Q: What does RPBE//r²SCAN+rVV10 give for the ligand transfer F* + Sn(acac)2 → acac* + SnF(acac), which hands acac to a top Ga atom (originally bonded to 5 F) on amorphous GaF₃ (1.39 nm² cell) (remark: not checked against measurements; one site of one small amorphous model)?
A: The E(most strongly bound state found) − E(separated reactants) is -1.26 eV and the reaction energy from the most strongly bound state found to the separated products is 0.37 eV.

Q: What does ωB97M-V//r²SCAN+rVV10 give for the ligand transfer F* + HCOOH → HCOO* + HF, which hands HCOO to a top Al atom (originally bonded to 2 O and 2 F) on amorphous Al2O3 with 7.2 F per nm² (1.11 nm² cell) (remark: not checked against measurements; one patch of a glass that a learned potential made; the surface is metastable, as it has a lower form)?
A: The E(most strongly bound state found) − E(separated reactants) is -1.15 eV.

Task: estimate the r²SCAN+rVV10 result for the ligand transfer F* + NbCl5 → Cl* + NbFCl4, which hands Cl to a top Zn atom (originally bonded to 5 F) on ZnF₂(110) (1.65 nm² cell) (remark: not checked against measurements).
Answer: E(most strongly bound state found) − E(separated reactants) -2.00 eV

Q: What does rev-vdW-DF2//r²SCAN+rVV10 give for the ligand transfer F* + SiCl(CH3)3 → Cl* + SiF(CH3)3, which hands Cl to a top Al atom (originally bonded to 5 F) on α-AlF₃(011̄2) at the pentacoordinated surface site (1.92 nm² cell) (remark: not checked against measurements)?
A: The E(most strongly bound state found) − E(separated reactants) is -1.61 eV.